r²SCAN+rVV10 gives H2 adsorbed on β-Si3N4(0001) with 6.0 OH and 6.0 NH per nm², carrying the product of O-H* + MoO2Br2 → O-MoO2Br* + HBr (1.50 nm² supercell) (remark: not checked against measurements; the reference surface relaxed to a lower form; the slab has a lower form) a molecular adsorption energy (negative if bound) of -0.08 eV.

optB88-vdW//r²SCAN+rVV10 gives tetraisopropoxohafnium adsorbed on a full inhibitor layer of butanethiol (bound by BuSH → C4H9S* + ½ H2; 6.1 per nm²) on bare Cu(111) (1.48 nm² cell) (remark: not checked against measurements) a molecular adsorption energy (negative if bound) of -1.02 eV.

rev-vdW-DF2//r²SCAN+rVV10 predicts that trimethylaluminium adsorbed on methylated amorphous SiO₂ with 2.8 × 10¹⁴ Si-CH₃/cm² and 1.4 × 10¹⁴ OH/cm² (SiOCH model) (1.45 nm² supercell) (remark: not checked against measurements; one patch of a glass that a learned potential made; the slab may have a lower form) has a molecular adsorption energy (negative if bound) of -0.86 eV.

r²SCAN+rVV10 predicts that bis(cyclopentadienyl)dihydridomolybdenum adsorbed on a full inhibitor layer of acetic acid (bound by AcOH → C2H3O2* + ½ H2; 7.4 per nm²) on clean tungsten (110) surface (1.48 nm² supercell) (remark: not checked against measurements) has a molecular adsorption energy (negative if bound) of -0.51 eV.

r²SCAN+rVV10 predicts that tricarbonyl(2,3-dimethylbutadiene)ruthenium adsorbed on a full inhibitor layer of butylphosphonic acid (bound by BuPO3H2 → PC4H10O3* + ½ H2; 5.6 per nm²) on TiN (100), bare (1.78 nm² supercell) (remark: not checked against measurements) has a molecular adsorption energy (negative if bound) of -0.44 eV.

HSE06-D3(BJ)//r²SCAN+rVV10 predicts that (1,3-cyclohexadiene)(p-cymene)ruthenium adsorbed on amorphous Al2O3 with 7.2 OH per nm² (1.11 nm² cell) (remark: not checked against measurements; includes a surface proton's move; one patch of a glass that a learned potential made; the slab has a lower form) has a molecular adsorption energy (negative if bound) of -1.41 eV.

rev-vdW-DF2//r²SCAN+rVV10 predicts that tetrakis(dimethylamido)hafnium adsorbed on amorphous HfO2 with 6.7 OH per nm² (1.19 nm² cell) (remark: not checked against measurements; includes a rearrangement of the surface; one patch of a glass that a learned potential made) has a molecular adsorption energy (negative if bound) of -1.68 eV.

optB88-vdW//r²SCAN+rVV10 predicts that H2 adsorbed on a full inhibitor layer of 3-hexyne (bound by hexyne → C6H9* + ½ H2; 3.2 per nm²) on clean ruthenium (0001) surface (1.57 nm² supercell) (remark: r2SCAN+rVV10 missed its lab check on layers' densities and losses) has a molecular adsorption energy (negative if bound) of -0.09 eV.

RPBE//r²SCAN+rVV10 gives H2 adsorbed on a full inhibitor layer of acetic acid (bound by AcOH → C2H3O* + O* + ½ H2; 3.9 per nm²) on clean molybdenum (110) surface (1.54 nm² supercell) (remark: r2SCAN+rVV10 missed its lab check on layers' densities and losses) a molecular adsorption energy (negative if bound) of 0.04 eV.